A neutral O interstitial in Si11C (space group Cm) (36-atom simulation cell) was studied in DFT (r2SCAN), where its maximum atomic displacement in the host lattice equals 0.471 Å.
A neutral F-site vacancy (3-fold site) in neighborite (sodium magnesium fluoride) (40-atom simulation cell) was studied in DFT (r2SCAN), where its maximum atomic displacement in the host lattice equals 0.087 Å.
Within DFT (r2SCAN), a neutral C interstitial in Cu3Au-type Pt3Cd (32-atom simulation cell) is found to have a maximum atomic displacement in the host lattice of 0.071 Å.
Within DFT (PBEsol), the neutral O self-interstitial in ScBi2FeO6 (space group R3) (30-atom simulation cell) (remark: not the ground state) is found to have a maximum atomic displacement in the host lattice of 0.696 Å.
Within DFT (PBE), the neutral Bi self-interstitial in BaPd2SbBi (space group Pmm2) (30-atom simulation cell) is found to have a maximum atomic displacement in the host lattice of 2.565 Å.
The neutral Zr self-interstitial in ordered Hf0.5Zr0.5Se2 (space group P-3m1) (24-atom simulation cell) was studied in PBE+D3(BJ), where its maximum atomic displacement in the host lattice equals 0.121 Å.
The neutral Te self-interstitial in ordered Hg0.5Zn0.5S0.5Te0.5 (space group R3m) (28-atom simulation cell) was studied in DFT (PBE), where its maximum atomic displacement in the host lattice equals 0.946 Å.
Within DFT (PBEsol), a neutral H interstitial in WGeSi (space group P4/nmm) (24-atom simulation cell) is found to have a maximum atomic displacement in the host lattice of 0.141 Å.
A neutral O interstitial in hexagonal diamond Si (space group P63/mmc) (36-atom cell) was studied in DFT (PBE), where its maximum atomic displacement in the host lattice equals 0.426 Å.
Within DFT (PBEsol), the neutral Se self-interstitial in Sc2ZrAs2Se2 (space group Pmmm) (28-atom simulation cell) is found to have a maximum atomic displacement in the host lattice of 1.402 Å.
Within DFT (PBE), the neutral Ga self-interstitial in GaAl6PAs6 (space group Imm2) (28-atom simulation cell) is found to have a maximum atomic displacement in the host lattice of 1.703 Å.
Within DFT (PBE), a neutral O vacancy (site 3 of 4) in SrZrNb2O8 (space group C2) (24-atom cell) is found to have a maximum atomic displacement in the host lattice of 0.394 Å.
The neutral Cd self-interstitial in ordered Cd0.5Zn0.5O (space group P3m1) (36-atom simulation cell) was studied in DFT (PBEsol), where its maximum atomic displacement in the host lattice equals 2.171 Å.
Within DFT (PBE), a neutral Si antisite on the Ir site in IrNi3Si4 (space group Pm) (32-atom simulation cell) is found to have a maximum atomic displacement in the host lattice of 0.108 Å.
Within DFT (PBEsol), a neutral H interstitial in Cu2O (cuprous oxide) (space group Pn-3m) (24-atom simulation cell) is found to have a maximum atomic displacement in the host lattice of 0.144 Å.
Within DFT (PBEsol), a neutral O-site vacancy (next to 2 Hf) in ordered Zr0.5Hf0.5O2 (space group P-4m2) (24-atom supercell at +1% (001) epitaxial strain) is found to have a maximum atomic displacement in the host lattice of 0.076 Å.